Simulation summary

The band of the Si-O stretch of OH bonded to Si (one mode per cell) at the reacting site after the step O-H* + Ir(EtCp)(cod) → O-Ir(cod)* + EtCpH (cod = 1,5-cyclooctadiene) on α-cristobalite SiO2(101) with 4.9 single silanols per nm² (1.6 nm² cell) was studied in rev-vdW-DF2 (remark: such values missed their lab check in r2SCAN+rVV10; the product may have lower forms), where its vibrational frequency in the harmonic approximation equals 893 1/cm.